DFT results

According to r2SCAN+rVV10, an isolated Ta adatom on strained Cu(100) (in-plane εxx = εyy = −1.5%) (remark: this method missed its lab check on metal adatoms; functionals disagree on its spin) has a ΔE_ads from the free atom (negative = exothermic) of -4.597 eV.
According to r2SCAN+rVV10, the band of the antisymmetric Si-Cl stretch of Cl bonded to Si (3 modes per cell) at the reacting site before the step O-H* + O-Si(SiCl3)Cl2* → (O)2Si(SiCl3)Cl* + HCl (earlier: Si2Cl6 binds at O-H and loses Cl as HCl; SiCl3 = trichlorosilyl) on amorphous InGaZnO4 slab bearing 6.9 OH per square nanometer of surface (1.2 nm² surface cell) (remark: such values missed their lab check in r2SCAN+rVV10; one small patch, and a learned potential made the glass) has an intensity-weighted band centre (harmonic) of 568 cm^-1 and a vibrational wavenumber in the harmonic approximation with hydrogen exchanged for deuterium of 566 cm^-1.
According to DFT (r2SCAN), the (H_i + Si_La) complex in hexagonal La2O3 in P-3m1, no. 164 (charge -2, C1 symmetry, local vibrational mode: the highest of 5) (remark: the structure may be metastable in r2SCAN) has a change in harmonic wavenumber upon deuteration at the defect's H site of -307.8 cm^-1 and a ratio of harmonic wavenumbers before and after replacing the H atom in the defect with deuterium of 1.390.
At the PBEsol on HSE06 geometries level, the (Si_Zr + F_O) complex in monoclinic ZrO2 in P21/c, no. 14 (charge 0, spin 1/2, on the O site with 4 Zr at a mean 2.21 Å, about C1 symmetry, nucleus: Zr with 7 O at 2.05 to 2.28 Å, 3.43 Å from the atom with the most spin) (remark: this charge is never the stable one; the isotropic part is numerically unsure by about 3 MHz; the isotropic part lacks core polarization) shows a ⁹¹Zr isotropic hyperfine coupling constant of -7.03 MHz.
At the hybrid DFT (HSE06) level, the (O_As + B_Ga) complex in GaAs (charge 0, spin 1/2, about C3v symmetry, nucleus: O with 3 Ga at 1.99 Å, part of the defect, 3.58 Å from the atom with the most spin) (remark: this charge is never the stable one) shows an integrated p spin density inside the atomic PAW sphere of 0.005 electrons.
According to r2SCAN on HSE06 geometries, the (Mg_Si + B_Si) complex in β-Si3N4 (charge 0, spin 1/2, about C1 symmetry, nucleus: Mg with 4 N at 1.90 to 2.06 Å, part of the defect, 2.06 Å from the atom with the most spin) (remark: the isotropic part lacks core polarization) has a ²⁵Mg Fermi contact term a_iso of 2.22 MHz and a b(²⁵Mg) = (A∥ − a)/2 of -0.54 MHz.
According to PBE0-D3(BJ)/SMD//B3LYP-D4, the breaking of the Si-N bond in a cluster model of SiCN, SiF3-NHSi(CH3)3, on reaction with OH⁻ in the aqueous phase (with 3 extra explicit water molecules and 1 M etchant, via an associative route) (remark: this method missed its lab check) has a G_rel of the reactant complex (RC) at 25 °C, with the infinitely separated reactants set to zero of 27.4 kJ/mol, a Gibbs free energy of the first transition state (Si-O bond formation and H transfer) relative to the separated reactants at 25 °C of 35.8 kJ/mol, a ΔG(INT1, adduct) at 25 °C relative to separated reactants of -54.4 kJ/mol, a ΔG‡(TS2, H transfer) measured from the separated reactants at 25 °C of -12.2 kJ/mol, a ΔG(IM2) relative to isolated reactants (adduct, T = 25 °C) of -17.9 kJ/mol and a Gibbs free energy of the third intermediate (adduct) relative to the separated reactants at 25 °C of -33.0 kJ/mol.
At the DD-PBE0 on HSE06 geometries level, the (S_N + Li_Ga) complex in GaN (charge 0, spin 1/2, about Cs symmetry, nucleus: Ga with 4 N at 1.94 to 1.96 Å, 3.51 Å from the atom with the most spin, mean of 2 alike) (remark: the isotropic part lacks core polarization) shows a ⁶⁹Ga isotropic hyperfine coupling of -5.33 MHz and a b(⁶⁹Ga) (axial hf term, A∥ = a + 2b) of 0.37 MHz.
According to RPBE-D3//r2SCAN+rVV10, BF3 adsorbed on hydroxylated m-HfO2(001), 7.6 bridging OH nm⁻² (undissociated, 0.95 molecules/nm²) (remark: not checked against measurements) has an electronic adsorption energy ΔE_ads, exothermic negative of -1.23 eV.
According to DFT (r2SCAN), a Be_Ni center in NiSi2 in Fm-3m, no. 225 (remark: not checked against measurements) has a Be impurity formation energy, referenced to bulk Be and bulk Ni of 2.31 eV.
At the HSE06 on r2SCAN geometries level, an O atom (bonded to 1 In and 2 Ga; 1.90 Å from the defect) at an O vacancy holding two H (charge +2; as one H on metal and a hydroxyl; the missing O was bonded to 2 In and 2 Ga; nearest metals Ga at 1.7 Å, In at 2.3 Å, In at 2.4 Å, Ga at 2.6 Å and In at 3.5 Å) in amorphous indium gallium zinc oxide with an atomic ratio of In:Ga:Zn = 3:2:1 (remark: such values missed their lab check; a learned potential made the glass) shows a ¹⁷O QCC (C_Q) of 4.60 MHz.
At the PBEsol on r2SCAN geometries level, dissolved Si in MoP in P-6m2 (rich limits set by the pure elements or spontaneous vacancies, ignoring other compounds) (remark: the same calculation in r2SCAN missed its lab check) shows a Mo-rich equilibrium activation enthalpy of diffusion via V_P, with its most stable site as the zero of energy of 3.62 eV and an equilibrium activation energy for diffusion by the P vacancy mechanism, relative to its most stable site (P-rich limit) of 5.15 eV.
According to ωB97M-V//ωB97X-D3(BJ), gas-phase elimination of an atomic fluorine anion from WF5(NiPr2)⁻ to leave WF4(NiPr2) (remark: not checked against measurements) has a ΔE_diss(0 K) of 3.69 eV.
According to PBEsol ΔSCF on HSE06 geometries, a Si atom (bonded to 4 C at 1.88 to 1.94 Å; 3.4 Å from the defect's centre; 3.7 Å into the 4H-SiC from the interface) at interstitial H (charge +1; 3.3 Å into the 4H-SiC from the interface) in a stack of nitrided SiO2 on 4H-SiC(11-20) (remark: atoms' shifts narrowly missed their lab check; one small model of the interface; the frozen core made Si's shifts 12% too large in test molecules) has a ΔBE (Si 2p, same atom, with defect minus without) of 0.47 eV, a Si 2p ΔBE, initial-state part (with defect minus without, same atom) of 0.48 eV and a final-state term of ΔEB(Si 2p) relative to the same atom in the defect-free model of -0.01 eV.
At the DD-r2SCAN + one-dimensional multiphonon theory with HSE06 coupling level, Zn on Al's site next to a vacancy of N in wurtzite AlN in P63mc (net spin 0 μB at charge 0 and 1 μB at charge -1) (remark: from an extrapolated curve; such values missed their lab check badly, and real capture can be far faster) shows a σn(T = 300 K) for direct multiphonon capture of an electron at a defect of charge 0 of 5.5e-16 cm².
At the rev-vdW-DF2 level, subsurface interstitial F under the Al/Co-terminated CoAl(110) surface (the most weakly bound atom of an adsorbed layer of 4.4 F atoms/nm² (3 per cell), with the others left on the surface, most stable site 2.15 to 4.3 Å deep) (remark: metastable, as a structure with a displaced host atom lies over 1 eV lower) shows a vertical offset of F above the highest atoms of the clean substrate of -2.23 Å, a d_min(F–Co) of 1.89 Å, a d_min(F–Al) of 1.94 Å, a distance d_F–F to the nearest neighbouring F of the overlayer of 4.09 Å and a Bader charge of the fluorine atom of -0.99 e.
According to DFT (r2SCAN), an O atom (bonded to 2 In and 2 Zn; 3.83 Å from the defect) at interstitial H (charge -1; as a hydroxyl; nearest metals Zn at 2.4 Å, Zn at 2.4 Å, In at 2.6 Å, In at 2.7 Å and Ga at 3.1 Å) in amorphous indium gallium zinc oxide with an atomic ratio of In:Ga:Zn = 5:1:6 (remark: such values missed their lab check; a learned potential made the glass; it may ionize in a larger cell; metals trap two of the electrons, and in HSE06 such forms are almost never as stable as charge +1) has a ¹⁷O QCC (C_Q) of -2.00 MHz and an electric-field-gradient (EFG) asymmetry η of 0.53.
According to DD-r2SCAN, the (v_Si + Sn_Si) complex in alpha-quartz SiO2 in P3221, no. 154 (net spin moment: 0 μB for charge -2, 1 μB for charge -3) (remark: the same atoms are lower as another defect; a lower electronic state was found; it has rearranged away from the named sites; one charge is never the lowest (negative U); an unsure charge correction; such values missed their lab check) has a ΔE_rel at q = -2, initial geometry q = -3 of 6.89 eV.
According to DFT (r2SCAN), C at the Σ5 (001) twist grain boundary in bcc W (solute concentration at the boundary of 1 atom/1.00 nm²) (remark: only its sign was checked against measurements) has a Δ(2γ_int) per solute atom in the Rice-Wang model, solute at its most stable site on either fracture surface (negative = embrittling) of 0.00 eV and a segregation-induced change in ideal work of fracture per unit area, solute at its most stable site on either fracture surface of 0.00 J/m2.
At the r2SCAN+rVV10 level, wurtzite-type GaN with lithium substituted on 12.5% and tantalum on 12.5% of the cation sites (unstressed, one Ga36Li6Ta6N48 SQS, +P to −P along the lowest unconstrained path located, 48 f.u. switched) (remark: not checked against measurements) shows a polarization switching barrier of 64.8 meV per formula unit.
According to HSE06 on r2SCAN geometries, an O atom (bonded to 3 Ga; 2.54 Å from the defect) at an O vacancy (charge 0; the missing O was bonded to 4 Ga; nearest metals Ga at 2.0 Å, Ga at 2.1 Å, Ga at 2.3 Å, Ga at 2.3 Å and Ga at 3.1 Å) in amorphous Ga2O3 (remark: such values missed their lab check; a learned potential made the glass) has a ¹⁷O QCC (C_Q) of 4.18 MHz.
According to DD-PBE0 on HSE06 geometries, a vanadium substitutional on Ge in tetragonal GeO2 (charge 0, spin 1/2, about D2h symmetry, nucleus: O with 2 Ge at 1.88 Å and 1 V at 1.92 Å, 1.92 Å from the atom with the most spin, mean of 2 alike) has a ¹⁷O isotropic hyperfine coupling constant of 4.41 MHz, an A_dip(¹⁷O) (A∥ = A_iso + 2A_dip) of 0.79 MHz, a nuclear quadrupole coupling constant of ¹⁷O of 6.20 MHz and a site spin magnetisation (Voronoi-cell integration) of -0.013 electrons.
At the DFT (r2SCAN) level, a Ga atom (with a share of the trapped electrons; neighbours O at 1.90, 1.90 and 1.94 Å; nearest metal Ga at 2.66 Å; 1.47 Å from the defect) at an O vacancy (charge 0; the missing O was bonded to 1 In and 2 Ga; nearest metals Ga at 1.5 Å, Ga at 1.7 Å, In at 2.2 Å, Ga at 3.5 Å and Ga at 3.6 Å) in amorphous In-Ga oxide (In:Ga = 1:5) (remark: not checked against measurements; a learned potential made the glass; with the core hole its sign may differ) shows an initial-state Ga 1s core-level binding energy shift relative to the Ga average in the defect-free film of 0.14 eV and a defect-induced initial-state shift in the Ga 1s binding energy of the same atom of 0.29 eV.
According to DFT (r2SCAN), a Si_i center in ordered Ga0.75Al0.25P in P-43m, no. 215 (ordered alloy) has a net atomic charge of Si from Bader analysis, defect charge state +2 of 0.82 e.
According to rev-vdW-DF2, the band of the antisymmetric stretch of H bonded to B and Ru (mixed with the symmetric stretch of H bonded to B and Ru; the lower in wavenumber of 2 such; one mode per cell) at the reacting site after the step BH3 → BH2* + H* on bare (0001)-oriented Ru (1.0 nm² surface cell) (remark: not checked against measurements; the product may have lower forms) has an IR band intensity per simulation cell (electric field along the surface normal) of 0.0 km/mol.
At the transition-state theory on PBEsol level, a single adsorbed ruthenium atom on (111)-oriented platinum strained 3% in biaxial tension (remark: not checked against measurements; the prefactor is assumed, and may be tenfold off) shows a rate per path of the adatom exchange mechanism with a surface-layer atom at 25 °C of 23 s⁻¹, a rate per path of the adatom exchange mechanism with a surface-layer atom at 100 °C of 4200 s⁻¹, a rate per path of the adatom exchange mechanism with a surface-layer atom at 250 °C of 1.6e+06 s⁻¹ and a rate per path of the adatom exchange mechanism with a surface-layer atom at 400 °C of 4.5e+07 s⁻¹.
At the HSE06 ΔSCF on r2SCAN+rVV10 geometries level, an O atom (bonded to H and C) of intact adsorbed HCOOH on clean InP(110) slab (adsorbed at an areal density of 0.68/nm²) (remark: not checked against measurements; less sure, as electrons probably drifted into a level that the hole pulls down) shows an O 1s core-level shift (CLS) from the O with H and C as bonded neighbors in an isolated HCOOH molecule of -1.89 eV.
According to DD-r2SCAN, the (S_Ge + Ga_Ge) complex in Ge (net spin moment: 1 μB for charge 0, 0 μB for charge -1) (remark: it has rearranged away from the named sites; such values missed their lab check) has a vertical photoionisation energy for electron release from charge state -1 of 0.64 eV and an Eem for hole capture at q = -1 (vertical, if radiative) of 0.07 eV.
According to r2SCAN on HSE06 geometries, N on O's site next to a vacancy of O in θ-Al2O3 in C2/m (charge 0, spin 1/2, on the O site with 3 Al at a mean 1.83 Å and the O site with 4 Al at a mean 1.93 Å, about Cs symmetry, nucleus: O with 3 Al at 1.76 to 1.89 Å, 3.43 Å from the atom with the most spin, mean of 2 alike) (remark: this charge is never the stable one) has a nuclear quadrupole coupling constant of ¹⁷O of 3.42 MHz and a site spin magnetisation (Voronoi-cell integration) of 0.019 electrons.
According to ωB97M-V//ωB97X-D3(BJ), the initial complex formed between Mo(OH)2F4 and H2O in the gas phase before protolytic cleavage to Mo(OH)3F3 and HF (multiplicity = 1) (remark: not checked against measurements) has a 298 K enthalpy referenced to the isolated reactants of -46.1 kJ/mol.
At the r2SCAN-D4//ωB97X-D3(BJ) level, the gas-phase dissociation Mg(SiMe3)Cl → MgCl + SiMe3 (remark: not checked against measurements) shows a 0 K bond dissociation energy of 2.18 eV.
At the hybrid DFT (HSE06) level, La on Zr's site next to Y on Hf's site in HfZrO4 in Pc (polar orthorhombic phase, Hf and Zr in alternate (001) planes, charge -1, spin 1/2, about C1 symmetry, nucleus: O with 1 Hf at 2.06 Å, 1 O at 2.08 Å, 1 Zr at 2.13 Å and 1 La at 2.33 Å, with the most spin) (remark: this charge is never the stable one) shows a ¹⁷O isotropic hyperfine coupling constant of -56.7 MHz, an A_dip(¹⁷O) (A∥ = A_iso + 2A_dip) of -87.0 MHz, a nuclear quadrupole coupling constant of ¹⁷O of -9.25 MHz, an EFG asymmetry (Vxx − Vyy)/Vzz of 0.35, a site spin magnetisation (Voronoi-cell integration) of 0.530 electrons and a s contribution to the site's PAW-sphere spin magnetisation of 0.011 electrons.